DFT results

| Formula | Symmetry | Theory | Resistivity times mean free path along worst axis [×10⁻¹⁶ Ω m²] |
|---|---|---|---|
| Zr$_2$ZnSi$_2$ | C2/m | r2SCAN | 49.7 |